Calculated properties

According to GGA-PBEsol, Ba2Cu2AsSbF2 (space group P4mm) (+2.4% biaxial strain in the (001) plane, other dimensions held) (remark: doubtful) has an energy relative to the unstrained cell of 9.754 meV/atom.

At the MACE-MPA-0 (machine-learned potential) level, In4GaN5 (space group I4/m) (+1.6% uniaxial deformation along [100]) shows an energy relative to the unstrained cell of 1.893 meV/atom and a uniaxial stress, positive in tension of 3.000 GPa.

According to r²SCAN, fergusonite yttrium niobate (biaxial ε_∥ = -2.25%, (010) plane) has an energy relative to the unstrained cell of 14.86 meV/atom and a mean in-plane stress, positive in tension of -8.519 GPa.

At the GGA-PBEsol level, B-tantalum pentoxide (biaxial ε_∥ = +2%, (100) plane) shows an energy relative to the unstrained cell of 7.305 meV/atom and a mean in-plane stress, positive in tension of 5.079 GPa.

According to GGA-PBEsol, monoclinic ScOF (space group P21/c) (-1% biaxial strain in the (001) plane) has an energy relative to the unstrained cell of 2.237 meV/atom and a mean in-plane stress, positive in tension of -3.099 GPa.

According to PBEsol+D3, Ca5Bi2O2 (space group P4/mmm) ((001) biaxial strain, ε_∥ = +3.6%, ε_⊥ = 0) has an energy relative to the unstrained cell of 26.17 meV/atom and a mean in-plane stress, positive in tension of 4.635 GPa.

According to PET-MAD-S 1.6 (machine-learned potential), Pb2Zr3O8 (space group C2/m) ((010) biaxial strain, ε_∥ = +1.5%, ε_⊥ = 0) has an energy relative to the unstrained cell of 3.095 meV/atom and a mean in-plane stress, positive in tension of 1.984 GPa.

According to r²SCAN-L, MgInSnSb (space group P4mm) (+0.75% uniaxial deformation along [001]) has an energy relative to the unstrained cell of -1.836 meV/atom and a uniaxial stress, positive in tension of 0.148 GPa.